## GaAs(100)-(2×2), ending in As dimers with one H each, surface Ga atom (bonded to 4 As; 1.6 Å below the surface's top heavy atom; one of 8 alike)
PBEsol ΔSCF on r2SCAN+rVV10 geometries results
remark: its lab check passed, but had no case like this; its calibration, in a metal, may not carry over
Ga 2p3/2 BE (vs. E_vac, one-point calibration to experiment): 1121.38 eV

## amorphous SiO2 with 4.1 OH per nm², Ga atom (in CH3Ga; bonded to C, and to 2 O of the surface) of the adsorbed product of the step O-H* + O-GaMe2* → (O)2GaMe* + CH4 (earlier: GaMe3 binds at O-H and loses Me as CH4), coverage 0.69 per nm²
r2SCAN ΔSCF on r2SCAN+rVV10 geometries results
remark: its lab check passed, but had no case like this; one small patch, and a learned potential made the glass; the surface is metastable, as it has a lower form; its calibration, in a metal, may not carry over; the product may have lower forms
Ga 2p3/2 binding energy (referenced to the vacuum level of the adsorbate-free surface, calibrated to one measured line): 1124.26 eV

## amorphous InGaZnO4 with 6.9 OH per nm², surface Ga atom (bonded to 3 O, and to N of the adsorbate; 1.0 Å below the adsorbate-free surface's top heavy atom) beside reacted Ta(NMe2)5 (turned into C10H31N5Ta (with H from the slab, on Ga and O)), coverage 0.86 per nm²
r2SCAN ΔSCF on r2SCAN+rVV10 geometries results
remark: its lab check passed, but had no case like this; one small patch, and a learned potential made the glass; the surface is metastable, as it has a lower form; its calibration, in a metal, may not carry over; other products may be lower
Ga 2p3/2 binding energy (referenced to the vacuum level of the adsorbate-free surface, calibrated to one measured line): 1122.04 eV

## bare GaN(10-10), surface Ga atom (bonded to 3 N, and to O of the adsorbate; 0.1 Å below the adsorbate-free surface's top heavy atom) beside reacted MoO2Cl2 (split into ClMoO2 (on Ga and N) and Cl (on Ga)), coverage 1.01 per nm²
HSE06 ΔSCF on r2SCAN+rVV10 geometries results
remark: its lab check passed, but had no case like this; its calibration, in a metal, may not carry over; other products may be lower
Ga 2p3/2 binding energy (referenced to the vacuum level of the adsorbate-free surface, calibrated to one measured line): 1121.80 eV

## bare (010)-oriented β-Ga2O3 surface, surface Ga atom (bonded to 5 O; 1.7 Å below the adsorbate-free surface's top heavy atom) beside the adsorbed product of the step HfCl4 → HfCl3* + Cl*, adsorbate coverage of 0.73 per nm²
HSE06 ΔSCF on r2SCAN+rVV10 geometries results
remark: its lab check passed, but had no case like this; the surface is metastable, as it has a lower form; its calibration, in a metal, may not carry over; the product may have lower forms
Ga 2p3/2 binding energy (referenced to the vacuum level of the adsorbate-free surface, calibrated to one measured line): 1124.07 eV

## hydroxylated (0001) surface of α-Al2O3 with a bridging OH density of 15.3 nm⁻², Ga atom (in C2H6Ga; bonded to 2 C, and to 2 O of the surface) of the adsorbed product of the step O-H* + GaMe3 → O-GaMe2* + CH4, adsorbate coverage of 0.73 per nm²
r2SCAN ΔSCF on r2SCAN+rVV10 geometries results
remark: its lab check passed, but had no case like this; its calibration, in a metal, may not carry over; the product may have lower forms
Ga 2p3/2 binding energy (referenced to the vacuum level of the adsorbate-free surface, calibrated to one measured line): 1121.32 eV

## NiAl(110) (clean surface), Ga atom (bonded to 3 C, and to Ni and 2 Al of the surface) of intact adsorbed GaEt3, adsorbate coverage of 1.08 per nm²
PBEsol ΔSCF on r2SCAN+rVV10 geometries results
remark: its lab check passed, but had no case like this; its calibration, in a metal, may not carry over; at best metastable, as a reacted form is lower
Ga 2p3/2 binding energy (referenced to the Fermi level, calibrated to one measured line): 1115.95 eV

## NiSi(010) (clean surface, Pnma indexing, b = shortest axis), Ga atom (bonded to 3 C, and to 2 Ni of the surface) of intact adsorbed GaMe3, adsorbate coverage of 0.89 per nm²
PBEsol ΔSCF on r2SCAN+rVV10 geometries results
remark: its lab check passed, but had no case like this; the thin slab distorts; the surface is metastable, as it has a lower form; its calibration, in a metal, may not carry over; at best metastable, as a reacted form is lower
Ga 2p3/2 binding energy (referenced to the Fermi level, calibrated to one measured line): 1116.13 eV

## bare Ru(0001), Ga atom (in C2H6Ga; bonded to 2 C, and to 3 Ru of the surface) of the adsorbed product of the step GaMe3 → GaMe2* + Me*, coverage 0.99 per nm²
RPBE ΔSCF on r2SCAN+rVV10 geometries results
remark: its lab check passed, but had no case like this; its calibration, in a metal, may not carry over; the product may have lower forms
Ga 2p3/2 binding energy (referenced to the Fermi level, calibrated to one measured line): 1116.03 eV

## bare RuAl(110), Ga atom (bonded to 3 C, and to 2 Ru and Al of the surface) of intact adsorbed GaMe3, coverage 1.00 per nm²
PBEsol ΔSCF on r2SCAN+rVV10 geometries results
remark: its lab check passed, but had no case like this; its calibration, in a metal, may not carry over; at best metastable, as a reacted form is lower
Ga 2p3/2 binding energy (referenced to the Fermi level, calibrated to one measured line): 1116.14 eV